Simulation summary

GW (G0W0 from PBE) run on rutile TiO2 finished: calculated direct band gap = 3.243 eV; vs observed: smallest direct gap = 3.2 eV (rutile)
PBE+D3(BJ) run on Li3PS4 (No. 121), -0.75% biaxial strain in the (110) plane finished: calculated direct band gap = 2.791 eV
MACE-MPA-0+D3(BJ) (machine-learned potential) run on cerium zirconium oxide (Ce2ZrO6) (No. 164) finished: heat of formation = -3.6 eV atom⁻¹
SevenNet-0 (machine-learned potential) run on hafnium vanadium oxide (HfVO4) (No. 7) finished: frequency of the lowest Γ-point optical mode (negative values denote imaginary frequencies) = -39.58 cm-1
DFT (PBEsol) run on barium arsenide (Ba4As3) (No. 220), -4.5% uniaxial strain along [001], other dimensions held finished: calculated bandgap energy = 0.0 eV
AM05 run on intermetallic HfHg2 (No. 227) finished: N(E) within ~0.2 eV of EF = 1.076 states/eV per atom
MACE-MPA-0 (machine-learned potential) run on ordered Ga0.5Al0.5As0.25Sb0.75 (No. 115) finished: bulk modulus B0 = 54 GPa
PW91 run on Ti3NbO8 (P2/m) finished: calculated bandgap energy = 0.0 eV
r2SCAN meta-GGA run on intermetallic Ru2CoNi (No. 10) (remark: doubtful: it includes the strain energy of another functional's geometry) finished: heat of formation = 0.2 eV atom⁻¹
MACE-MPA-0+D3(BJ) (machine-learned potential) run on Sn3S4Se2 (No. 164), +1.5% biaxial strain in the (0001) plane, other dimensions held finished: strain energy per atom = 4.888 meV per atom, direction-averaged in-plane stress σip (positive for tension) = 2.116 GPa
PBE0 run on BaCO3 (No. 62) finished: calculated bandgap energy = 7.1 eV
DFT (PBE) run on intermetallic Ta3Fe8Al (No. 156) finished: lattice parameter along the a axis = 4.767 Å, length of lattice vector c = 7.815 Å